Computed values

| Crystal | Symmetry | System | Functional | Remark | Result |
|---|---|---|---|---|---|
| hexagonal perovskite Ba5Ta4O15 | - | W_Ta center, site 2c at 0 0 0.31 | r2SCAN with HSE06 band edges | further charges may be stable | unpaired electron count at charge +1 0.00; unpaired electron count at charge 0 1 |
| Si | - | (Sn_Si–Al_Si) defect complex | HSE06 | Al_Si–Sn_Si(0) may not be converged | association energy for p-type limit, EF = Ev (positive means attraction) 0.17 eV; association energy for neutral pair from neutral constituents (positive means attraction) 0.17 eV |
| zinc-blende InP | F-43m | Ge on In's site, in the growth that favours it most | r2SCAN+rVV10 with HSE06 band edges | - | energy of formation for net charge +1 with the electron chemical potential at the VBM -0.55 eV; energy of formation for net charge 0 with the electron chemical potential at the VBM 0.86 eV |
| Mg6ZrO8 | Fm-3m | Mg_Zr center | HSE06 | The perfect crystal gains by a distortion that a defect or a carrier set off in another calculation, so it is probably unstable at 0 K, and these numbers are for the undistorted form | (0/-) charge transition level above the VBM 0.78 eV; (0/-) charge transition level below the CBM 5.43 eV; (-/2-) charge transition level above the VBM 1.52 eV; (-/2-) charge transition level below the CBM 4.69 eV |
| CaIn2O4 | Fd-3m | (100) facet, outermost layer half a layer of Ca, subsurface 2 O, from the bulk band edges | r2SCAN | - | electron affinity χ 3.26 eV |
| CoHfF6 | R-3m | (01-12) facet, outermost layer half a layer of F, subsurface CoHfF4, from the bulk band edges | r2SCAN+U | - | VBM depth below vacuum 8.13 eV |
| 2H-MoS2 | - | (O_S–F_S) defect complex | r2SCAN | - | (+/0) charge transition level above the VBM 0.43 eV; (0/-) charge transition level above the VBM 1.12 eV |
| rhombohedral LaAlO3 | - | Al_La + La_Al antisite pair, charge: 0 | r2SCAN | - | defect formation energy E_form of a closely spaced antisite pair 9.02 eV |
| La16Ni8O33 | I-4 | (101) facet, outermost layer 3 O, subsurface O and La | r2SCAN | - | workfunction 2.87 eV |
| SrSeO3 | P21/m | O_i center, in the growth that favours it most | r2SCAN with HSE06 band edges | - | defect formation energy at mid-gap 2.05 eV |
| Ag(NH3)Br | P21/m | (010) surface, ending in H over AgNHBr | r2SCAN+rVV10 | - | azimuthally averaged tensile surface stress 0.2 N/m |
| BaCaCuAl | R3m | - | r2SCAN+rVV10 | - | ΔHf -0.12 eV per atom |
| CaMg2F6 | C2/m | (010) surface, ending in CaMg2F6 over CaMg2F6, from the bulk band edges | r2SCAN | - | VBM depth below vacuum 8.68 eV |
| La3Ag4Si2 | C2/m | (40-1) facet, outermost layer Ag, subsurface AgSi | r2SCAN | - | surface energy γ 0.89 J/m² |
| ZnGeAsP | Cc | V_P center, in the growth that favours it most | r2SCAN with HSE06 band edges | - | energy of formation for net charge +1 with the electron chemical potential at the VBM 1.28 eV; energy of formation for net charge 0 with the electron chemical potential at the VBM 1.80 eV; energy of formation for net charge -1 with the electron chemical potential at the VBM 2.62 eV; energy of formation for net charge -2 with the electron chemical potential at the VBM 4.27 eV; energy of formation for net charge -3 with the electron chemical potential at the VBM 5.57 eV |
| α-SnO | P4/nmm | (V_O–F_O) defect complex | r2SCAN | - | metastable (3+/2+) charge transition level above the VBM 0.07 eV; metastable (2+/+) charge transition level above the VBM -0.18 eV |